First-principles data

Task: estimate the r²SCAN result for Ta₃Co₂OsN in Fd3̄m.
Answer: ρ_calc 15.67 g cm⁻³, decomposition energy ΔE_d (compound minus competing phases) 18 meV per atom, cohesive energy per atom 7.15 eV/atom and total density of states (TDOS) at E_F 0.52 per eV per atom

Q: What does r²SCAN give for Ti₄Mo₂Tc₃ in P3̄m1?
A: The ρ_calc is 8.28 g cm⁻³, the decomposition energy ΔE_d (compound minus competing phases) is -17 meV per atom, the cohesive energy per atom is 5.86 eV/atom and the total density of states (TDOS) at E_F is 0.70 per eV per atom.

Q: What does r²SCAN give for Zr₂MoO₆ in P1̄ (no spin)?
A: The ρ_calc is 5.62 g cm⁻³, the cohesive energy per atom is 6.84 eV/atom and the total density of states (TDOS) at E_F is 0.065 per eV per atom.

Task: estimate the r²SCAN result for CrGa4 in Im-3m.
Answer: ρ_calc 6.26 g cm⁻³, decomposition energy ΔE_d (compound minus competing phases) -49 meV per atom, cohesive energy per atom 3.07 eV/atom and total density of states (TDOS) at E_F 0.08 per eV per atom

Q: What does r2SCAN+U give for TiNb₂O₆ in P4₂/mnm?
A: The ρ_calc is 5.36 g cm⁻³, the decomposition energy ΔE_d (compound minus competing phases) is 34 meV per atom and the total density of states (TDOS) at E_F is 0.18 per eV per atom.

Task: estimate the r2SCAN+rVV10 result for Pb3Te4 in R-3m.
Answer: ρ_calc 7.92 g cm⁻³, decomposition energy ΔE_d (compound minus competing phases) 132 meV per atom, cohesive energy per atom 3.05 eV/atom and total density of states (TDOS) at E_F 0.59 per eV per atom

Task: estimate the r²SCAN result for Y₂MgRe₃ in P6₃/mmc.
Answer: ρ_calc 10.94 g cm⁻³, decomposition energy ΔE_d (compound minus competing phases) 95 meV per atom, cohesive energy per atom 5.53 eV/atom and total density of states (TDOS) at E_F 0.58 per eV per atom

Task: estimate the r2SCAN+rVV10 result for Sc₂Ni₃ZnSb₃ in Imm2.
Answer: ρ_calc 7.09 g cm⁻³, decomposition energy ΔE_d (compound minus competing phases) 48 meV per atom, cohesive energy per atom 4.39 eV/atom and total density of states (TDOS) at E_F 0.31 per eV per atom

Q: What does r2SCAN+rVV10 give for CsAg₂VSeS₃ in Ama2?
A: The ρ_calc is 4.38 g cm⁻³, the decomposition energy ΔE_d (compound minus competing phases) is 30 meV per atom and the cohesive energy per atom is 3.79 eV/atom.

Task: estimate the r²SCAN result for Lu₆Mg₅Ge₅O₂₄ in I4̄2d.
Answer: ρ_calc 6.98 g cm⁻³, decomposition energy ΔE_d (compound minus competing phases) 6 meV per atom and cohesive energy per atom 5.99 eV/atom

Task: estimate the r²SCAN result for NbRh₄Be₃ in P4/mmm.
Answer: ρ_calc 9.13 g cm⁻³, decomposition energy ΔE_d (compound minus competing phases) -28 meV per atom, cohesive energy per atom 5.60 eV/atom and total density of states (TDOS) at E_F 0.20 per eV per atom

Q: What does r2SCAN+rVV10 give for ThGeS4 in P21/c?
A: The ρ_calc is 4.85 g cm⁻³ and the cohesive energy per atom is 5.07 eV/atom.

Q: What does r²SCAN give for Pt₃GaSi₅ in Pmn2₁?
A: The ρ_calc is 9.05 g cm⁻³, the decomposition energy ΔE_d (compound minus competing phases) is 104 meV per atom, the cohesive energy per atom is 5.21 eV/atom and the total density of states (TDOS) at E_F is 0.39 per eV per atom.

Q: What does r²SCAN give for Cs₁₈Br₁₉ in P2/m?
A: The ρ_calc is 4.03 g cm⁻³, the decomposition energy ΔE_d (compound minus competing phases) is 18 meV per atom and the cohesive energy per atom is 2.97 eV/atom.

Task: estimate the r²SCAN result for Ba₃MgGe₂O₈ in P3̄.
Answer: ρ_calc 5.62 g cm⁻³ and cohesive energy per atom 5.42 eV/atom

Q: What does r²SCAN give for W₄Si₈N₁₆F in P6₃/mmc?
A: The ρ_calc is 6.50 g cm⁻³, the decomposition energy ΔE_d (compound minus competing phases) is 67 meV per atom, the cohesive energy per atom is 6.18 eV/atom and the total density of states (TDOS) at E_F is 0.09 per eV per atom.

Q: What does r²SCAN give for YScSe₃ in R3c?
A: The ρ_calc is 4.66 g cm⁻³, the decomposition energy ΔE_d (compound minus competing phases) is 47 meV per atom and the cohesive energy per atom is 5.19 eV/atom.

Q: What does r²SCAN give for Cd₂AlSbO₆ in P2₁/c?
A: The ρ_calc is 7.17 g cm⁻³, the decomposition energy ΔE_d (compound minus competing phases) is 23 meV per atom and the cohesive energy per atom is 4.44 eV/atom.

Q: What does r²SCAN give for Cu2Re3N6 in P63/mcm?
A: The ρ_calc is 10.11 g cm⁻³, the decomposition energy ΔE_d (compound minus competing phases) is 121 meV per atom, the cohesive energy per atom is 5.39 eV/atom and the total density of states (TDOS) at E_F is 0.23 per eV per atom.

Q: What does r²SCAN give for ZnGa₂SnN₄ in Pmn2₁?
A: The ρ_calc is 6.37 g cm⁻³, the decomposition energy ΔE_d (compound minus competing phases) is 10 meV per atom and the cohesive energy per atom is 4.06 eV/atom.

Task: estimate the MS2 result for Ba₄Nb₂O₉ in P321.
Answer: ρ_calc 5.68 g cm⁻³

Q: What does r²SCAN give for Pt2B in P63/mmc?
A: The ρ_calc is 17.36 g cm⁻³, the cohesive energy per atom is 6.04 eV/atom and the total density of states (TDOS) at E_F is 0.602 per eV per atom.

Task: estimate the GGA-PBEsol result for SmFe2Si2 in I4/mmm.
Answer: ρ_calc 7.10 g cm⁻³ and total density of states (TDOS) at E_F 0.79 per eV per atom

Task: estimate the r²SCAN result for SrIBr in P-3m1.
Answer: ρ_calc 3.77 g cm⁻³, decomposition energy ΔE_d (compound minus competing phases) 32 meV per atom and cohesive energy per atom 3.62 eV/atom